| compound | symmetry | system | method | remark | highest-frequency Γ mode without LO–TO splitting [cm^-1] |
|---|---|---|---|---|---|
| Al4P3As | R3m | - | GFN1-xTB (tight binding) | without LO-TO splitting | 423 |
| L21 Co2FeAl | - | under uniaxial strain of -3.6% in the [001] direction, other dimensions fixed | SevenNet-l3i5 (machine-learned potential) | without LO-TO splitting | 301 |
| PdAg2Sn4 | R-3m | - | r2SCAN | without LO-TO splitting | 176 |
| Hf2ZrS2Se4 | C2/m | -1% biaxial strain in the (001) plane | PET-OMat-S+D3(BJ) (machine-learned potential) | without LO-TO splitting | 311 |
| CuAl3As2Te2 | P-4m2 | - | r2SCAN | without LO-TO splitting | 378 |
| CdHfSb | P4/nmm | on the lattice of ZnHfSb | PET-OMat-S (machine-learned potential) | without LO-TO splitting | 203 |
| Ga2Al3As5 | Cm | -0.8% uniaxial strain along [100] | r2SCAN | without LO-TO splitting | 374 |
| LuAg2 | I4/mmm | - | HSE06 | without LO-TO splitting | 134 |